DFT results

Task: estimate the r²SCAN+rVV10//rev-vdW-DF2 result for the surface reaction BH_ad → B_ad + H_ad on Ir(211) in the presence of 14.6 preadsorbed F per nm² (lateral cell area: 1.09 nm²) (remark: not checked against measurements; the layer rearranges into a higher form than its reference, and a lower one may exist; an adsorbed state may be short-lived; the layer has a lower arrangement that the search missed; the products may have a lower form, or attract).
Answer: ΔE of reaction with adsorbates at infinite separation 0.98 eV

Q: What does rev-vdW-DF2 give for decomposition of adsorbed CH3CO to adsorbed CH3 and adsorbed CO on Ru(0001) with 13.8 preadsorbed O atoms per nm² (lateral cell area: 1.02 nm²) (remark: not checked against measurements)?
A: The ΔE of reaction with adsorbates at infinite separation is 0.45 eV.

Task: estimate the HSE06-D3(BJ)//r²SCAN+rVV10 result for the etch step COF2(g) → COF (on 1 Ga and 1 N) + F (on 1 Ga) (COF2 breaking its C-F bond) on uncovered GaN (10-10) crystal face (0.99 nm² slab model) (remark: not checked against measurements).
Answer: product energy minus the sum of the isolated reactant energies -3.62 eV

Q: What does ωB97M-V//r²SCAN+rVV10 give for the reaction O-H* + HfCl4 → O-HfCl3* + HCl (first ligand exchange) on (0001)-oriented α-Al2O3 with a hydroxylated surface, 15.3 bridge-bonded OH per nm² (lateral cell area of 1.37 nm²) (remark: not checked against measurements; other bonds change too)?
A: The energy of reaction between isolated reactants and isolated products is -1.93 eV, the energy of reaction from isolated reactants to adsorbed products, before any product desorbs is -2.50 eV and the energy cost of desorbing the gaseous product from the surface is 0.57 eV.